* a free-standing (101) film of 8 cation layers cut from polar orthorhombic (Pca21) ZrO2, polar axis c, with 2 × (O replaced by 2 F) on each face per 37 Å² cell: r2SCAN+rVV10 (remark: not checked against measurements; it may have no barrier to the lower form; only metastable) average bond length of 3-fold coordinated O at the negative polar surface 2.10 Å, average partial charge (Bader) of O with cation coordination number 3 at the negative polar surface -1.30 e
* freestanding (111)-oriented HfO$_2$ thin film 5 cation layers thick, cut from the ferroelectric orthorhombic Pca2_1 phase, P along c, adsorption of 2 OH⁻ on the P+ surface and 2 H⁺ on the P− surface per 45 Å²: r2SCAN+rVV10 (remark: not checked against measurements) average bond length of 3-fold coordinated O at the negative polar surface 2.15 Å, average partial charge (Bader) of O with cation coordination number 3 at the negative polar surface -1.34 e, average bond length of 4-fold coordinated O at the negative polar surface 2.18 Å, average partial charge (Bader) of O with cation coordination number 4 at the negative polar surface -1.33 e, avg. OH–cation bond length (CN 2, negative polar face) 2.21 Å, average Bader charge of OH coordinated to 2 cations on the negatively polarized surface -0.71 e
* a free-standing (111) film of 5 cation layers cut from polar orthorhombic (Pca21) Hf0.5Zr0.5O2, polar axis c, Hf and Zr in alternate planes, with 2 H2O taken up on each face and 1 × (H⁺ taken off on the positive face and H⁺ added on the negative face) per 45 Å² cell: r2SCAN+rVV10 (remark: not checked against measurements) mean M–(μ_3-O) bond distance on the face with positive bound charge 2.16 Å, ⟨q$_{Bader}$⟩ of O_3c at the positive polar surface -1.32 e, mean M–(μ_4-O) bond distance on the face with positive bound charge 2.18 Å, ⟨q$_{Bader}$⟩ of O_4c at the positive polar surface -1.34 e, avg. OH–cation bond length (CN 2, positive polar face) 2.25 Å, average net Bader charge of 2-fold cation-coordinated OH at the positive polar surface -0.70 e
* a free-standing (-201) film of 10 cation layers cut from θ (C2/m) Al2O3, indexed on a 11.8 × 2.9 × 5.6 Å cell, bare: r2SCAN+rVV10 (remark: not checked against measurements) average surface M–O_3c bond length 1.80 Å, average q$_{Bader}$ of surface O bound to 3 cations -1.65 e
* free-standing (110) film of 5 cation layers cut from zinc blende (F-43m) ZnO, orientation given in the axes of a 4.5 × 4.5 × 4.5 Å cell, both faces clean: r2SCAN+rVV10 (remark: not checked against measurements) average surface M–O_3c bond length 1.89 Å, average q$_{Bader}$ of surface O bound to 3 cations -1.21 e